| compound | space group | system | theory | result |
|---|---|---|---|---|
| FePd2Pt5 | P4/mmm, tetragonal | - | r2SCAN meta-GGA | modulus of rigidity (G) 80 GPa; Young's modulus E 215 GPa |
| SrCu2S2 | I4_1/amd, tetragonal | - | r2SCAN meta-GGA | average volume per atom 22 Å³/atom |
| Ba3La4O9 | R3, rhombohedral | carriers: electrons | HSE06 with spin-orbit coupling where it matters, at 300 K | HSE06 electron DOS mass 0.57 m0 |
| Cu2MgSiSe2S2 | Pmn21 | - | r2SCAN meta-GGA | optical permittivity ε_opt 6.53; min. optical phonon freq. (Γ point) 48 cm^-1; highest phonon frequency at Γ with the non-analytical term correction 500 cm^-1; inverse effective dielectric constant (1/ε∞ − 1/ε_0) 0.0368 |